DFT-r2SCAN gives substitutional Be on the Hf site (BeHf) in monoclinic hafnium dioxide (charge -2) (remark: such values missed their lab check, which had only other elements; the frozen core may make Hf's shifts 10 to 20% too large) a Hf 4f EB(defective) − EB(pristine) in the initial-state picture for an atom 3.0 Å from the defect centre of -0.33 eV, a Hf 4f binding energy shift from the defect-free crystal in the initial-state approximation, for one atom 3.3 Å from the defect centre (lower value of 2 site types at this distance) of -0.44 eV, an initial-state Hf 4f core-level shift (CLS, binding-energy scale) from pristine bulk for one atom in the shell 3.3 Å from the defect center, higher in value of the shell's 2 site classes of -0.38 eV, a Hf 4f EB(defective) − EB(pristine) in the initial-state picture for an atom 3.5 Å from the defect centre of -0.33 eV, a Hf 4f EB(defective) − EB(pristine) in the initial-state picture for an atom 3.6 Å from the defect centre of -0.54 eV and a Hf 4f EB(defective) − EB(pristine) in the initial-state picture for an atom 3.7 Å from the defect centre of -0.56 eV.